{"compound": "m-HfO2", "system": "C–Si complex (CO–SiHf), on the O site with 4 Hf neighbours at a mean 2.20 Å, net spin 0 μB at charge +2 and 1 μB at charge +1, in a metastable form at charge +2", "method": "HSE06 hybrid DFT", "remark": "it has rearranged away from the named sites; one charge is never the lowest (negative U); from an extrapolated curve; such barriers missed their lab check, and real ones can be far lower", "classical electron capture barrier at charge +2 from the configuration coordinate diagram [eV]": 1.00}
{"compound": "4H-SiC", "space_group": "P63mc", "system": "As on Si's site next to P on C's site, on the hexagonal site of C and the quasi-cubic site of Si, net spin 0 μB at charge +2 and 1 μB at charge +1, in a metastable form at charge +2", "method": "DD-r2SCAN", "remark": "the same atoms are lower as another defect; one charge is never the lowest (negative U); the pair isn't bound at some charges; such barriers missed their lab check, and real ones can be far lower", "hole capture barrier Eb (classical, CCD, initial charge state q = +1) [eV]": 1.55}
{"compound": "beta-Ga2O3", "system": "Hf–vacancy complex (HfGa–VGa), on the Ga site with 4 O neighbours at a mean 1.84 Å and the Ga site with 4 O neighbours at a mean 1.84 Å, net spin 1 μB at charge -1 and 0 μB at charge -2, in a metastable form at charge -1", "method": "DD-r2SCAN", "remark": "it has rearranged away from the named sites; one charge is never the lowest (negative U); such barriers missed their lab check, and real ones can be far lower", "classical electron capture barrier at charge -1 from the configuration coordinate diagram [eV]": 0.55, "electron capture barrier from Marcus theory (initial charge state -1) [eV]": 0.60}